First-principles data

Within PBEsol, Hf0.5Zr0.5O2:Gd,F (antipolar Pbca, Gd = 12.5% of cations, F = 6.25% of anions) (σ = 0, single SQS configuration, Hf14Zr14Gd4O60F4) (remark: not checked against measurements) is found to have a smallest pseudocubic lattice constant of 5.066 Å, a middle pseudocubic lattice parameter of 5.123 Å and a largest pseudocubic lattice parameter of 5.268 Å.

polar orthorhombic (Pca21) ZrO2 with Ba on 6.25% of the cation sites and compensating vacancies on 3.12% of the O sites (clamped to the polar phase's (001) plane at +2% biaxial strain, in its own lowest orientation, one quasi-random Zr30Ba2O62 cell) was studied in r2SCAN (remark: not checked against measurements), where its smallest pseudocubic lattice constant equals 5.035 Å, its middle pseudocubic lattice parameter equals 5.173 Å and its largest pseudocubic lattice parameter equals 5.438 Å.

Within r2SCAN+rVV10, polar orthorhombic (Pca21) ZrO2 with La on 6.25% of the cation sites and compensating vacancies on 1.56% of the O sites (clamped to the polar phase's (111) plane at 0% biaxial strain, in its own lowest orientation, one quasi-random Zr30La2O63 cell) (remark: not checked against measurements) is found to have a smallest pseudocubic lattice constant of 5.088 Å, a middle pseudocubic lattice parameter of 5.134 Å and a largest pseudocubic lattice parameter of 5.297 Å.

Sr+Ta co-substituted HfO2 with the tetragonal P42/nmc structure (cation-site fractions: 3.12% Sr, 6.25% Ta) (σ = 0, single SQS configuration, Hf29Ta2SrO64) was studied in r2SCAN+rVV10 (remark: not checked against measurements; the tetragonal cell is distorted, and is tetragonal only on average), where its smallest pseudocubic lattice constant equals 5.086 Å, its middle pseudocubic lattice parameter equals 5.088 Å and its largest pseudocubic lattice parameter equals 5.142 Å.

Ti-doped Pbcn Hf0.5Zr0.5O2 (12.5 cat.% Ti) (coherent with the (001) plane of the polar phase at 0% biaxial strain, in its own most stable orientation, one SQS supercell (Hf14Zr14Ti4O64)) was studied in PBEsol (remark: not checked against measurements), where its smallest pseudocubic lattice constant equals 4.992 Å, its middle pseudocubic lattice parameter equals 5.225 Å and its largest pseudocubic lattice parameter equals 5.563 Å.

non-polar orthorhombic (Pbcn) HfO2 with Ba on 3.12% of the cation sites and Ta on 6.25% of the cation sites (stress-free, one quasi-random Hf29Ta2BaO64 cell) was studied in PBEsol (remark: not checked against measurements), where its smallest pseudocubic lattice constant equals 4.920 Å, its middle pseudocubic lattice parameter equals 5.203 Å and its largest pseudocubic lattice parameter equals 5.707 Å.

Within PBEsol, HfO2 in the polar orthorhombic phase (space group Pca2_1, No. 29) with uncompensated V_O on 3.12% of O sites (Hf32O62 cell, energetically most favorable orientation of this phase when held to the polar phase's (111) plane at 0% equibiaxial strain) (remark: not checked against measurements) is found to have a smallest pseudocubic lattice constant of 5.015 Å, a middle pseudocubic lattice parameter of 5.022 Å and a largest pseudocubic lattice parameter of 5.226 Å.

Within HSE06, charge-compensated Eu-doped tetragonal ZrO2 (P42/nmc) with Eu on 6.25% of cation sites and vacancies on 1.56% of O sites (σ = 0, single SQS configuration, Zr30Eu2O63) (remark: not checked against measurements) is found to have a smallest pseudocubic lattice constant of 5.098 Å, a middle pseudocubic lattice parameter of 5.107 Å and a largest pseudocubic lattice parameter of 5.189 Å.

Within r2SCAN, the P21/c monoclinic phase of Hf0.5Zr0.5O2 with C dopants at 1.56% of anion sites and charge-neutralizing O vacancies at 1.56% of sites (σ = 0, single SQS configuration, Hf16Zr16CO62) (remark: not checked against measurements) is found to have a smallest pseudocubic lattice constant of 5.143 Å, a middle pseudocubic lattice parameter of 5.202 Å and a largest pseudocubic lattice parameter of 5.326 Å.

Within LDA, yttrium and chlorine co-doped monoclinic ZrO2 (P21/c) with cation-site and anion-site dopant fractions of 6.25% and 3.12% respectively (σ = 0, single SQS configuration, Zr30Y2O62Cl2) (remark: not checked against measurements) is found to have a smallest pseudocubic lattice constant of 5.108 Å, a middle pseudocubic lattice parameter of 5.219 Å and a largest pseudocubic lattice parameter of 5.248 Å.

strontium-doped monoclinic Hf0.5Zr0.5O2, S.G. P21/c, 3.12% cation-site doping, O-site vacancies 1.56% compensating and 3.12% uncompensated (σ = 0, single SQS configuration, Zr16Hf15SrO61) was studied in HSE06 (remark: not checked against measurements), where its smallest pseudocubic lattice constant equals 5.142 Å, its middle pseudocubic lattice parameter equals 5.195 Å and its largest pseudocubic lattice parameter equals 5.310 Å.

Ca-doped antipolar orthorhombic Pbca HfO2 with 6.25% Ca on the cation sites and 3.12% charge-compensating O vacancies on the O sites (coherent with the (001) plane of the polar phase at 0% biaxial strain, in its own most stable orientation, one SQS supercell (Hf30Ca2O62)) was studied in LDA (remark: not checked against measurements), where its smallest pseudocubic lattice constant equals 4.981 Å, its middle pseudocubic lattice parameter equals 5.029 Å and its largest pseudocubic lattice parameter equals 5.190 Å.

Within r2SCAN, monoclinic (P21/c) HfO2 with Sc on 3.12% of the cation sites and P on 3.12% of the cation sites (stress-free, one quasi-random Hf30ScPO64 cell) (remark: not checked against measurements) is found to have a smallest pseudocubic lattice constant of 5.120 Å, a middle pseudocubic lattice parameter of 5.161 Å and a largest pseudocubic lattice parameter of 5.338 Å.

Within PBEsol, HfO2 (Pbcn, SG 60) with lanthanum at 6.25% of cation sites, charge neutrality being kept by oxygen vacancies at 1.56% of oxygen sites (coherent with the (111) plane of the polar phase at +1% biaxial strain, in its own most stable orientation, one SQS supercell (Hf30La2O63)) (remark: not checked against measurements) is found to have a smallest pseudocubic lattice constant of 5.031 Å, a middle pseudocubic lattice parameter of 5.207 Å and a largest pseudocubic lattice parameter of 5.478 Å.

tetragonal (P42/nmc) ZrO2 with N on 1.56% of the anion sites and Cl on 1.56% of the anion sites (stress-free, Zr32O62NCl cell) was studied in r2SCAN+rVV10 (remark: not checked against measurements), where its smallest pseudocubic lattice constant equals 5.110 Å, its middle pseudocubic lattice parameter equals 5.115 Å and its largest pseudocubic lattice parameter equals 5.244 Å.

the antipolar Pbca phase of HfO2 with La and P substituted on 9.38% and 9.38% of the cation sites, respectively (σ = 0, single SQS configuration, Hf26La3P3O64) was studied in r2SCAN+rVV10 (remark: not checked against measurements), where its smallest pseudocubic lattice constant equals 5.034 Å, its middle pseudocubic lattice parameter equals 5.069 Å and its largest pseudocubic lattice parameter equals 5.306 Å.